r2SCAN meta-GGA gives beta-BiB3O6 [P21/c] a number of electrons in occupied 6s states per Bi atom of 1.9, a band center ε_6s − E$_{VBM}$ of occupied Bi states of -8.10 eV, a number of electrons in occupied 6p states per Bi atom of 1.2, a band center ε_6p − E$_{VBM}$ of occupied Bi states of -3.53 eV, a number of electrons in occupied 2p states per B atom of 1.1 and a band center ε_2p − E$_{VBM}$ of occupied B states of -5.55 eV.